formula  symmetry  method  DOS(EF) [per eV per atom]
tetragonal InRh5Ta4  P4/mmm  r2SCAN  0.67
monoclinic Al6Pt3La  P2_1/m  r2SCAN  0.35
Sr2Au15Sn2  R-3m  r2SCAN  0.29
monoclinic PuNp2Tl2S6  C2/m  r2SCAN+rVV10  0.24
cubic Ir4Ca3Ge4  I-43m  r2SCAN  0.59
tetragonal SnZn4Sr2Si3  P-4m2  r2SCAN  0.16
hexagonal Al2Ni3Y  P6/mmm  r2SCAN  0.49
orthorhombic Zn3Ni8La3  Immm  r2SCAN  0.61